DFT results

an IrSbP(010) slab (space group P2_1/c) (P-terminated, with Sb beneath) was studied in r²SCAN, where its outer atoms move out from slab middle (P) equals 0.00 Å. A neutral Cr-site vacancy in Cr2(PO4)(P2O7) (space group C2/c) (Cr-rich) was studied in r2SCAN+U, where its unrelaxed formation energy equals 11.83 eV and its change of net moment equals -4 μB. Interstitial H in X2-Y2SiO5 (space group C2/c) was studied in HSE06, where its transition level above valence band (+1/-1) equals 4.26 eV and its transition level below conduction band (+1/-1) equals 2.24 eV. A native Se interstitial in chalcopyrite CuGaSe2 (in the growth that favours it most) was studied in r2SCAN with HSE06 band edges, where its formation energy with Fermi level in mid gap equals 2.62 eV. Within HSE06, an As2S3O12(001) slab (space group P2_1/c) (O-terminated, with 2 O beneath, from the bulk band edges) is found to have an electron affinity of 3.32 eV. a Hg2ZnS3(11-20) slab (space group P3m1) (Hg2ZnS3-terminated, with Hg2ZnS3 beneath, from the bulk band edges) was studied in r²SCAN, where its ionization energy equals 5.72 eV. Within r2SCAN+U, a configurationally random alloy of NixMn1−xTiO3 (x = 0.5) (space group R-3) is found to have a mean nearest neighbour distances (Ni–O) of 2.10 Å and a mean nearest neighbour distances (Mn–O) of 2.17 Å. a V2Se(001) slab (space group C2/m) (VSe-terminated, with Se beneath) was studied in r²SCAN, where its moment within spheres of topmost atoms (V) equals 1.64 μB. O vacancy in BiNbO4 (space group P-1) (site 2i at 0.46 0.17 0.86) was studied in HSE06, where its transition level above valence band (+2/0) equals 2.86 eV and its transition level below conduction band (+2/0) equals 0.99 eV. Within r²SCAN, alpha-cristobalite SiO2 (space group P41212) is found to have a nearest neighbours (Si–O) of 1.61 Å. Within r2SCAN+rVV10 with HSE06 band edges, an In-site vacancy in AgCdInSe3 (space group Cm) (remark: further charges may be stable) is found to have a unpaired electrons (charge +1) of 0.00, a unpaired electrons (charge -1) of 0.00 and a unpaired electrons (charge -2) of 1. Cu interstitial migration in kesterite Cu2ZnGeS4 (ion charge: 1, path: the easiest that leads in all three directions) was studied in r2SCAN on a learned potential's paths, where its migration barrier in all three directions equals 0.25 eV. A random alloy of LaCu0.75Ga0.25O3 (space group R-3c) was studied in r²SCAN, where its mixing energy equals 12.6 meV/atom, its interaction parameter equals 0.335 eV per shared site, its net spin moment equals 0.00 μB/atom, its density equals 7.22 g/cm³ and its volume above Vegard's law equals 0.2 %. A configurationally random alloy of MnxRh1−xSn2 (x = 0.25) (space group I4/mcm) was studied in r²SCAN, where its formation energy equals -0.26 eV/atom. Vanadium interstitial migration in fluorite-type CaF2 (space group Fm-3m) (charge state +3, unpaired electrons: 2) was studied in HSE06 (remark: r2SCAN's barrier changed by -0.44 eV from the smaller supercell to the larger, so it may not be converged in the cell's size), where its migration barrier (in all three dimensions) equals 2.25 eV. Within HSE06, F on O's site next to Sc on Hf's site in monoclinic HfO2 (space group P21/c) (remark: shallow levels aren't counted) is found to have a highest stable charge of 1 e and a lowest stable charge of -1 e. An O-site vacancy in Bi7Nb3O18 (space group P1) (site 1a at 0.31 0.47 0.93) was studied in HSE06 (remark: further charges may be stable), where its transition level above valence band (+2/0) equals 2.59 eV and its transition level below conduction band (+2/0) equals 0.67 eV. A configurationally random alloy of SixTc1−xC (x = 0.733) (space group F-43m) was studied in r²SCAN, where its volume equals 10.9 Å³/atom. a CaGaN(001) slab (space group P4/nmm) (Ca-terminated, with N beneath) was studied in r²SCAN, where its work function equals 1.94 eV. a ZnS(11-20) slab (space group P3m1) (ZnS-terminated, with ZnS beneath, from the bulk band edges) was studied in HSE06, where its electron affinity equals 3.36 eV. When ZnS (phase not stated) is measured, the electron affinity is 3.9 eV (300 K). An In atom occupying a Sn lattice site in thoreaulite (SnTa2O6) was studied in HSE06, where its transition level above valence band (+1/0) equals 1.00 eV, its transition level below conduction band (+1/0) equals 2.03 eV, its transition level above valence band (0/-1) equals 1.39 eV and its transition level below conduction band (0/-1) equals 1.64 eV. An Al atom occupying a Ti lattice site in ScTiSbO6 (space group P-31c) was studied in HSE06 (remark: further charges may be stable), where its transition level above valence band (0/-1) equals 0.85 eV and its transition level below conduction band (0/-1) equals 3.59 eV. a Sc2Fe3Si5(110) slab (space group P4/mnc) (Sc-terminated, with Si beneath and, on the other side, Fe-terminated, with Si beneath) was studied in r²SCAN, where its mean surface energy equals 1.96 J/m² and its mean tensile surface stress averaged over directions equals 1.9 N/m. a Cs2HgI4(010) slab (space group P2_1/m) (I-terminated, with Cs2HgI2 beneath) was studied in r2SCAN+rVV10, where its tensile surface stress averaged over directions equals -0.1 N/m.